Simulation summary

amorphous SiO2 surface with an OH density of 4.1 nm⁻², reaction Ru(dmbd)(CO)3 → Ru(dmbd)(CO)2* + CO (Ru(dmbd)(CO)3 = tricarbonyl(2,3-dimethylbutadiene)ruthenium) at a full inhibitor layer of acetic acid (bound by AcOH + OH* → C2H3O2* + H2O; 3.4 per nm²), less one molecule per cell,, 1.45 nm² cell; r2SCAN+rVV10 (remark: one patch of a glass that a learned potential made; the slab has a lower form); transition-state Bader charge of the reacting O atom: -1.67 e; transition-state Bader charge of the reacting Ru atom: 0.82 e; transition-state Bader charge of the reacting C atom: 1.16 e
OH-covered Cu2O(100) (5.6 bridging OH per nm²), a model for native Cu oxide, reaction O-[C6H11]* + Hf(NMe2)4 → O-Hf(NMe2)3* + [C6H11]NMe2 (Hf(NMe2)4 = tetrakis(dimethylamido)hafnium) at a full inhibitor layer of 3-hexyne (bound by hexyne + H* → C6H11*; 2.8 per nm²), less one molecule per cell,, 1.43 nm² cell; r2SCAN+rVV10 (remark: an unconfirmed saddle); transition-state Bader charge of the reacting O atom: -1.16 e; transition-state Bader charge of the reacting C atom: 0.66 e; transition-state Bader charge of the reacting Hf atom: 2.46 e; transition-state Bader charge of the reacting N atom: -1.25 e